First-principles data

When a (1 0 0)-oriented surface of sodium magnesium aluminum selenide NaMg2AlSe4 (space group I-42m) (film 9.4 angstroms in thickness) is calculated with DFT-HSE06, the IP is 6.20 eV. We ran sX-LDA on a (11-20)-oriented ordered SrAuP0.5As0.5 surface (space group P-6m2) (film 4.4 angstroms in thickness) and found that its IP is 4.04 eV. We ran PBEsol+U on a (10-10)-oriented α-UO3 surface (space group P-3m1) (film 16.3 angstroms in thickness) and found that its IP is 7.28 eV. When the (100) surface of YAuO (space group P4/nmm) (5.7 Å film) is calculated with DFT-r2SCAN, the IP is 3.74 eV. We ran SCAN+rVV10 on a (11-20)-oriented surface of cesium lithium tin chloride CsLiSnCl6 (space group P312) (film 13.0 angstroms in thickness) and found that its IP is 6.72 eV. We ran DFT-r2SCAN on a (1 0 0)-oriented ordered Cd0.2Zn0.8Se0.8Te0.2 surface (space group I-4m2) (film 8.2 angstroms in thickness) and found that its IP is 5.66 eV. We ran DFT-r2SCAN on a (11-20)-oriented surface of potassium calcium bismuth iodide KCaBiI6 (space group P312) (film 11.8 angstroms in thickness) and found that its IP is 6.40 eV. We ran vdW-DF-C09 on a (1 0 1)-oriented K2MnCl4Br2 surface (space group I4/mmm) (film 17.0 angstroms in thickness) and found that its IP is 6.15 eV. When a neutral Br vacancy in a sheet of ScOBr (supercell of 24 atoms) is calculated with DFT-HSE06, the IP is 4.48 eV. When a (001) film of CaO2 (about 14 Å thick, with Ba for the outermost Ca) is calculated with DFT-HSE06, the IP is 2.13 eV. We ran r2SCAN+rVV10 on the (010) surface of InCu3O2 (space group Cmce) (11.0 Å film) and found that its IP is 4.84 eV. When the (110) surface of Ge4SeTe3 (space group P2/c) (10.4 Å film) is calculated with DFT-PBEsol (remark: doubtful: the cells may differ in a second way, such as a distortion that only some of them made, so their differences needn't come from the stated change), the IP is 4.42 eV.